Simulation summary

- Ba₂S₅Si (Cm): r2SCAN meta-GGA formation energy -1.57 eV per atom
- CdCo₈Si₆Zn (R3): TM magnetic moment 0.26 μB per atom